Calculated properties

formula & space group & system & functional & remark & result \\
\hline
calcium palladium silver antimonide Ca$_2$Pd$_4$AgSb$_3$ & P$\bar{4}$m2 & indium replacing palladium (In$_{\mathrm{Pd}}$) (site 1 of 3), 12.5% In & PBEsol & - & electronic density of states near the Fermi level (within about 0.4 eV) 0.426 states/eV per atom \\
hafnium zirconium carbide HfZr$_3$C$_2$ & P$\bar{3}$m1 & tantalum replacing hafnium (Ta$_{\mathrm{Hf}}$), 16.7% Ta & PBEsol & - & electronic density of states near the Fermi level (within about 0.4 eV) 0.802 states/eV per atom \\
Al$_{2}$Pt$_{3}$CuRu & I4mm & - & HSE06 & - & electronic density of states near the Fermi level (within about 0.4 eV) 0.441 states/eV per atom \\
CaCu2O3 & Pmmn & Bi substituting for Ca, 1 in 8 & r2SCAN & - & electronic density of states near the Fermi level (within about 0.4 eV) 0.281 states/eV per atom \\
Hf$_{12}$In$_3$Ga intermetallic & P4/mmm & neutral vacancy on the hafnium sublattice (V$_{\mathrm{Hf}}$) (site 5 of 5), 32-atom cell & r2SCAN & - & electronic density of states near the Fermi level (within about 0.4 eV) 0.831 states/eV per atom \\
zirconium titanium niobium nitride ZrTi$_4$NbN$_6$ & P3m1 & neutral interstitial oxygen atom (O$_{\mathrm{i}}$), 48-atom cell & HSE06 & - & electronic density of states near the Fermi level (within about 0.4 eV) 0.292 states/eV per atom \\
YNb2Pd9 & I4/mmm & neutral Pd vacancy (site 4 of 4), 24-atom cell & r2SCAN+D3(BJ)-ATM & - & electronic density of states near the Fermi level (within about 0.4 eV) 0.452 states/eV per atom \\
Au$_3$Cu$_{13}$ intermetallic & Amm2 & - & LDA & - & electronic density of states near the Fermi level (within about 0.4 eV) 0.293 states/eV per atom \\
Fe$_4$Co$_2$Pt$_5$Ni$_5$ intermetallic & Amm2 & neutral cobalt-on-nickel antisite (Co$_{\mathrm{Ni}}$) (site 4 of 4), 32-atom cell & r2SCAN+rVV10 & - & electronic density of states near the Fermi level (within about 0.4 eV) 0.590 states/eV per atom; spin polarization ratio near the Fermi energy -45.98 %; total spin magnetic moment of the cell 44.57 Bohr magnetons; largest local magnetic moment (spin contribution) 3.327 Bohr magnetons \\
T′-La$_2$CuO$_4$ & - & - & BEEF-vdW & - & electronic density of states near the Fermi level (within about 0.4 eV) 0.260 states/eV per atom \\
Ti3Sn & Pm-3m & Bi substituting for Ti, 1 in 24 & LDA & - & electronic density of states near the Fermi level (within about 0.4 eV) 1.399 states/eV per atom \\
Ba$_2$MgSbO$_6$ & Fm$\bar{3}$m & silicon replacing antimony (Si$_{\mathrm{Sb}}$), 1 in 4 & PBEsol & doubtful: the average over energy may be far from the value at the Fermi level itself, and can even change the other way & electronic density of states near the Fermi level (within about 0.4 eV) 0.615 states/eV per atom \\
purple plague (AuAl$_2$) & - & lead replacing aluminum (Pb$_{\mathrm{Al}}$), 1 in 16 & HSEsol & - & electronic density of states near the Fermi level (within about 0.4 eV) 0.246 states/eV per atom \\
barium magnesium tin antimonide Ba$_2$Mg$_4$Sn$_3$Sb & P$\bar{4}$m2 & - & r2SCAN+SOC & - & electronic density of states near the Fermi level (within about 0.4 eV) 0.204 states/eV per atom \\
MgZrAl & P-62m & Zn substituting for Al (next to 2 Al, 3 Mg and 6 Zr), 1 in 9 & HSE06 & - & electronic density of states near the Fermi level (within about 0.4 eV) 0.441 states/eV per atom \\
Ca3Mg2Ag & C2/m & neutral Ag-on-Mg antisite (next to 4 Ag, 8 Ca and 2 Mg), 36-atom cell & PBEsol & - & electronic density of states near the Fermi level (within about 0.4 eV) 0.774 states/eV per atom \\
LaPtAlO6 & P312 & neutral Pt interstitial, 27-atom cell & MS2 & - & electronic density of states near the Fermi level (within about 0.4 eV) 0.459 states/eV per atom \\
Ge$_6$C & R3m & - & GFN1-xTB (tight binding) & - & electronic density of states near the Fermi level (within about 0.4 eV) 0.151 states/eV per atom \\
tin silicide SnSi$_3$ & P3m1 & neutral vacancy on the silicon sublattice (V$_{\mathrm{Si}}$) (site 6 of 6), 32-atom cell & PBEsol & - & electronic density of states near the Fermi level (within about 0.4 eV) 0.211 states/eV per atom \\
Ru$_4$Rh intermetallic & P$\bar{3}$m1 & platinum replacing ruthenium (Pt$_{\mathrm{Ru}}$) (site 1 of 4), 12.5% Pt & TASK & - & electronic density of states near the Fermi level (within about 0.4 eV) 0.976 states/eV per atom \\
Nb$_2$CrFe$_3$ intermetallic & R$\bar{3}$m & molybdenum replacing chromium (Mo$_{\mathrm{Cr}}$), 1 in 4 & HSE12s & - & electronic density of states near the Fermi level (within about 0.4 eV) 0.784 states/eV per atom \\
Ba$_3$PdSn$_3$ intermetallic & P$\bar{1}$ & neutral interstitial hydrogen atom (H$_{\mathrm{i}}$), 28-atom cell & PBEsol & - & electronic density of states near the Fermi level (within about 0.4 eV) 0.575 states/eV per atom \\
scandium nickel germanide Sc$_3$Ni$_4$Ge$_4$ & Immm & - & HSE06 & - & electronic density of states near the Fermi level (within about 0.4 eV) 0.337 states/eV per atom \\
barium palladium phosphide BaPd$_2$P$_4$ & I4/mmm & sulfur replacing phosphorus (S$_{\mathrm{P}}$), 1 in 16 & MN15-L & - & electronic density of states near the Fermi level (within about 0.4 eV) 0.235 states/eV per atom \\
cadmium tin telluride CdSn$_2$Te$_3$ & I4/mmm & neutral vacancy on the tin sublattice (V$_{\mathrm{Sn}}$), 30-atom cell & optPBE-vdW & - & electronic density of states near the Fermi level (within about 0.4 eV) 0.308 states/eV per atom \\
HfAu$_4$ intermetallic & Fmmm & - & SOGGA & - & electronic density of states near the Fermi level (within about 0.4 eV) 0.389 states/eV per atom \\
ScCr2Pd9 & P4/mmm & neutral Pd vacancy (site 1 of 4), 48-atom cell & PBEsol & not the ground state & electronic density of states near the Fermi level (within about 0.4 eV) 1.042 states/eV per atom; spin polarization ratio near the Fermi energy 42.61 %; largest local magnetic moment (spin contribution) 2.841 Bohr magnetons \\
TiTaPt2Al4 & Pmm2 & neutral C interstitial, 32-atom cell & PBEsol & - & electronic density of states near the Fermi level (within about 0.4 eV) 0.585 states/eV per atom \\
TiRh$_5$Zn$_2$ intermetallic & I4/mmm & neutral titanium-on-zinc antisite (Ti$_{\mathrm{Zn}}$), 32-atom cell & r2SCAN+SOC & - & electronic density of states near the Fermi level (within about 0.4 eV) 0.605 states/eV per atom \\
molybdenum chromium ruthenium nitride Mo$_2$CrRuN$_4$ & P$\bar{3}$m1 & carbon replacing nitrogen (C$_{\mathrm{N}}$) (next to 3 Mo and 3 Ru), 1 in 16 & mBEEF & - & electronic density of states near the Fermi level (within about 0.4 eV) 0.547 states/eV per atom; spin polarization ratio near the Fermi energy -13.68 %; total spin magnetic moment of the cell 11.4 Bohr magnetons; largest local magnetic moment (spin contribution) 2.669 Bohr magnetons \\
NbMo$_{11}$Al$_4$ intermetallic & Amm2 & neutral niobium-on-molybdenum antisite (Nb$_{\mathrm{Mo}}$) (site 1 of 6), 32-atom cell & r2SCAN+SOC & - & electronic density of states near the Fermi level (within about 0.4 eV) 0.387 states/eV per atom \\
yttrium silicide Y$_5$Si$_3$ & Fmmm & gallium replacing silicon (Ga$_{\mathrm{Si}}$) (10-fold site), 1 in 12 & HISS & - & electronic density of states near the Fermi level (within about 0.4 eV) 0.673 states/eV per atom \\